PBE0-D3(BJ)/SMD//B3LYP-D4 gives the aqueous oxidation of the Si-H bond of Si(OSiH3)(SiH3)2-H (a cluster model of silicon's native oxide) by peracetic acid (3 further explicit waters, etchant at 1 mol/L, multistep oxidation) (remark: this method missed its lab check) a Gibbs energy of the reactant complex relative to the separated reactants (25 °C) of 25.3 kJ/mol, a Gibbs energy of the first transition state relative to the separated reactants (Si-O forms and 2 H transfers, 25 °C) of 63.7 kJ/mol, a Gibbs energy of the intermediate relative to the separated reactants (adduct, 25 °C) of 54.0 kJ/mol, a Gibbs energy of the second transition state relative to the separated reactants (H-O forms, Si-H breaks, O-O breaks and H transfer, 25 °C) of 92.2 kJ/mol and a Gibbs energy of the product complex relative to the separated reactants (25 °C) of -412.3 kJ/mol.

ωB97M-V//r²SCAN+rVV10 gives SiPh(OMe)3 adsorbed on amorphous SiO2 with 4.1 F per nm² (coverage 0.69 per nm², intact) (remark: not checked against measurements; one small patch, and a learned potential made the glass; the surface is metastable, as it has a lower form) an adsorption energy (negative if bound) of -0.98 eV.

r²SCAN with HSE06 band edges predicts that Na incorporated on the Sr sublattice (NaSr) in cubic SrTiO3 (Pm-3m) (remark: this method missed its lab check) has a highest stable charge of 1 e and a lowest stable charge of -1 e.

PBE0-D3(BJ)//ωB97X-D3(BJ) predicts that the gas-phase ion-pair formation e⁻ + WO2H → WO2⁺ + H⁻ + e⁻ (remark: not checked against measurements) has a thermochemical threshold energy at 0 K of 11.41 eV.

DFT (r2SCAN) gives an O atom (bonded to 2 In and 1 Ga; 2.93 Å from the defect) at an O vacancy holding one H (charge -1; as H on metal; the missing O was bonded to 2 Ga and 1 Zn; nearest metals Ga at 1.4 Å, Ga at 1.4 Å, Zn at 1.9 Å, Ga at 3.8 Å and In at 3.8 Å) in a-InGaZnO4 at a low density of 5.24 g/cm³ (remark: not checked against measurements; a learned potential made the glass; metals trap two of the electrons, and in HSE06 such forms are almost never as stable as charge +1; without the cell's charged background, about 0.2 eV higher per unit of positive charge; with the core hole its sign may differ) an initial-state O 1s binding-energy shift (relative to its element's mean in the defect-free film) of -0.30 eV and an initial-state O 1s binding-energy shift (relative to the same atom without the defect) of -0.12 eV.

rev-vdW-DF2 predicts that an adlayer of CO on Al/Sc-terminated Al3Sc(111) (1.16 nm² cell) has a work function (8.6 per nm²) of 5.68 eV, a mean Bader charge per adsorbate (8.6 per nm²) of -0.53 e, a work function (10.3 per nm²) of 5.71 eV and a mean Bader charge per adsorbate (10.3 per nm²) of -0.53 e.

RPBE//rev-vdW-DF2 gives the reaction SiHN(CH3)2* → N(CH3)2* + SiH* on Si/Ti-terminated C54-TiSi2(131) (axes a < b < c) (remark: not checked against measurements) a reaction energy (each species adsorbed separately) of -0.01 eV.

transition-state theory on optB88-vdW//r²SCAN+rVV10 predicts that the reaction N-H* + Mo(NMe2)4 → N-Mo(NMe2)3* + HNMe2 (Mo(NMe2)4 = tetrakis(dimethylamido)molybdenum) at a full inhibitor layer of acetic acid (bound by AcOH + NH2* → C2H3O2* + NH3; 4.3 per nm²), less one molecule per cell, on amorphous Si3N4 surface with 4.3 NH2 nm⁻² and 4.3 NH nm⁻² (1.16 nm² cell, gas at 10 Pa) (remark: not checked against measurements; its edge-sharing tetrahedra may be unusually reactive; its electronic state is in doubt; one patch of a glass that a learned potential made; the slab has a lower form; with estimated vibrations) has a log10 of the reverse rate constant in s⁻¹ (250 °C) of 2.2.

BEEF-vdW on rev-vdW-DF2 geometries gives an ordered monolayer of the alcohol C18H38O (R-OH → RO* + H*, R = octadecyl, H* on a surface anion) on bare monoclinic WO3(001) substrate (3.69 molecules per nm², 2 per cell) (remark: this kind of calculation missed its lab check; such changes were mostly too negative; protons moved, so the layer isn't quite the equation's product) a change in work function on coating (the step in the vacuum level, with no band bending) of -1.79 eV.

r²SCAN+rVV10 gives Ni single atom on pristine InSe monolayer, free-standing (remark: this method missed its lab check) a binding energy (at its deepest site, against the free atom, positive if bound) of 3.74 eV, an energy relative to the free atom (at the transition state for passing through) of -2.32 eV, an energy relative to bulk Ni (at its deepest site) of 1.10 eV and an energy relative to bulk Ni (at the transition state for passing through) of 2.53 eV.

LAK on r²SCAN geometries predicts that a Ga atom (bonded to 4 O; 3.57 Å from the defect) at interstitial H (charge -1; as H on metal; nearest metals Zn at 1.6 Å, Zn at 1.7 Å, Zn at 2.9 Å, Ga at 3.0 Å and Zn at 3.2 Å) in amorphous Ga-Zn oxide (Ga:Zn = 1:2) (remark: such values missed their lab check; a learned potential made the glass; usually not the lowest form at this charge; the sign means little, as η is near 1) has a quadrupole coupling C_Q of ⁷¹Ga of 20.6 MHz.

r²SCAN+rVV10 predicts that a surface Mo atom (bonded to 2 O and 10 Mo, and to N of the adsorbate; 1.0 Å below the adsorbate-free surface's top heavy atom) beside intact adsorbed pyridine on Mo(110) slab with a p(2×1) array of O adatoms in threefold-coordinated hollows (½ monolayer) (coverage 0.89 per nm²) has a shortest bond length Mo-O of 2.05 Å, a longest bond length Mo-O of 2.08 Å, a shortest bond length Mo-Mo of 2.58 Å, a longest bond length Mo-Mo of 3.25 Å and a bond length Mo-N (to the adsorbate) of 2.34 Å.

DFT-PBEsol predicts that the band of the Al-N stretch of NH2 bonded to Al and Mo (mixed with the rock of NH2 bonded to Al and Mo; wag of NH2 bonded to Al; one mode per cell) at the reacting site after the step N-H* + MoO2Cl2 → N-MoO2Cl* + HCl on (NH2 + H)/AlN(10-10) at full coverage (one NH2 atop each surface Al, one H atop each surface N) (0.9 nm² cell) (remark: not checked against measurements; the product may have lower forms; rough, from few k-points) has an infrared intensity (per cell, summed over both in-plane directions) of 130 km/mol.

DFT (r2SCAN) gives V_O + NH near the interface of a-SiO2 on a-InGaZnO4 (model no. 2) (1.3 Å into the amorphous InGaZnO4 from interface 2) (remark: one site in one model; the passivant doesn't stay bonded at the defect; this method missed its lab check) a O-H bond length (charge state +4) of 1.006 Å, a harmonic O-H stretch wavenumber (charge state +4) of 2936 cm-1 and a harmonic O-D stretch wavenumber (charge state +4) of 2137 cm-1.

RPBE//r²SCAN+rVV10 gives the reaction C2H5* → C2H5(g) (desorption of a radical) at a surface As atom on otherwise clean GaAs(001)-β2(2×4) (a neighbouring As bears nothing, the dimer is a top one, 2.55 nm² cell) (remark: not checked against measurements) a desorption energy of 0.91 eV.

rev-vdW-DF2 predicts that the band of the skeletal bend at C bonded to two C and N (mixed with the bend of CH bonded to two C; the highest in wavenumber of 4 such; one mode per cell) at the reacting site after the step OH* + aniline → NHPh* + H2O on hydroxyl-terminated monoclinic HfO2(-111) with 2.3 terminal and 2.3 bridged OH per nm² (1.3 nm² cell) (remark: such values missed their lab check in r2SCAN+rVV10; the product may have lower forms) has a harmonic wavenumber of 747 cm-1.

r²SCAN-D4/SMD//B3LYP-D4 predicts that the NH3-assisted Si-O hydrolysis step in aqueous etching of SiO2 (modeled by the Si(OSiH3)2F-OSiH3 cluster) (3 further explicit waters, etchant at 1 mol/L, an alternative to the lowest path found, associative path) (remark: this method missed its lab check) has a Gibbs energy barrier at 25 °C (largest rise from the reactants or any minimum reached first) of 55.0 kJ/mol.

LAK with a full core hole on r²SCAN geometries gives an O atom (neighbours Ga at 1.87 Å (which has 4 O), In at 2.11 Å (5 O), In at 2.22 Å (6 O), In at 2.58 Å (4 O); 2.07 Å from the defect) at an O vacancy (charge 0; the missing O was bonded to 3 In and 1 Ga; nearest metals In at 1.3 Å, Ga at 2.0 Å, In at 2.4 Å, In at 2.5 Å and Zn at 3.1 Å) in amorphous In-Ga-Zn oxide (In:Ga:Zn = 1:2:1) (1 eV broadening, energy scale calibrated to ZnO's measured peak) (remark: not checked against measurements; a learned potential made the glass) a peak cross-section of the O K-edge absorption (1st of 3 peaks) of 1.22 Mb, a peak cross-section of the O K-edge absorption (2nd of 3 peaks) of 0.61 Mb and a peak cross-section of the O K-edge absorption (3rd of 3 peaks) of 0.76 Mb.

LC-ωPBE-D3(BJ)/SMD//B3LYP-D4 predicts that cleavage of the Si–C bond in Si(OSiH3)(OH)2-CH3, a molecular model of low-k organosilicate glass, by the OH⁻ ion in water (3 further explicit waters, etchant at 1 mol/L, associative path) (remark: this method missed its lab check; B3LYP-D4 and ωB97M-V disagree, so the saddle may be misplaced) has a Gibbs energy barrier at 25 °C (largest rise from the reactants or any minimum reached first) of 138.5 kJ/mol and a log10 of the Eyring rate per bond in s⁻¹ (25 °C, 1 mol/L of etchant) of -11.5.

PBE0-D3(BJ) predicts that the gas-phase reaction ZnCl2(py) → ZnCl2 + pyridine (py: pyridine) has a Zn-N distance to the leaving ligand in the reactant of 2.062 Å, a total Wiberg-Mayer bond order to the leaving ligand of 0.20, a relaxed force constant of the bond that breaks of 101 N/m, a Bader charge on the leaving ligand in the reactant of 0.13 e and an electronic dissociation energy to unrelaxed fragments of 147 kJ/mol.

HSE06 on r²SCAN geometries gives an O atom (bonded to 2 In and 2 Zn; 3.14 Å from the defect) at an O vacancy holding two H (charge 0; as two H on metals; the missing O was bonded to 4 In; nearest metals In at 1.9 Å, In at 2.2 Å, In at 2.4 Å, In at 2.4 Å and Ga at 3.4 Å) in amorphous phase of In-Ga-Zn-O with 3:1:2 cation stoichiometry (remark: such values missed their lab check; a learned potential made the glass) a quadrupole coupling C_Q of ¹⁷O of 2.18 MHz.

DFT-PBEsol gives BaPdAs2 (Cmcm) (r2SCAN structure, axes c < a < b) a ballistic conductance per area (across the (111) plane) of 0.381 ×10¹⁵ S/m².

r²SCAN+rVV10 predicts that the etch step (*Si)2(*SiF)SiF + HF(g) → (*Si)(*SiF)SiF2 + *SiH (HF breaking the Si-Si back bond; biaxially strained by +2%) on (2×1)-reconstructed Si(100) surface with each dimer atom capped by a single F (1.23 nm² cell) (remark: not checked against measurements) has an adsorption energy before reaction (negative if bound) of -0.43 eV and a reaction energy (from the separated reactants to the product) of -0.91 eV.

rev-vdW-DF2 predicts that tmeda adsorbed on Co/Si-terminated CoSi(100) precovered with 15.4 Si per nm² (1.56 nm² cell, tmeda: tetramethylethylenediamine) (remark: this method missed its lab check on clean surfaces; the surface itself rearranges; an adsorbed state may be short-lived; the layer is metastable; the clean surface's cell may differ in width) has a change in adsorption energy from the clean surface (positive if weaker) of 0.81 eV.